Simulation summary

At the HISS level, an N dangling bond (backed by three Ga) near the interface of Si3N4 on the polar faces of GaN (0.8 Å into the GaN from interface 2, the N face, (000-1), of GaN against Si3N4, total charge +1, reaction: N-H + H on an anion → bare N + H2) (remark: one path at one site in one model; a lower spin state wasn't relaxed; not checked against measurements) shows an energy of the initial configuration referenced to the lone neutral dangling bond, a free H2 molecule and a hole at the GaN VBM of -6.53 eV.

At the HSE06 level, an N dangling bond (backed by three Ga) near the interface of Al2SiO5 on GaN(0001) (1.1 Å into the GaN from interface 2, the N face, (000-1), of GaN against Al2SiO5, total charge +1, reaction: among the atoms of N-H + H on an anion, a step that breaks N-H, Al-O, O-H, O-Al, Al-O and Al-O and forms N-H, Al-O, O-Al, Al-O, O-Al and O-H) (remark: one path at one site in one model; an end point may not be fully relaxed; the path dips below its start; not checked against measurements) shows an energy of the initial configuration referenced to the lone neutral dangling bond, a free H2 molecule and a hole at the GaN VBM of -3.46 eV.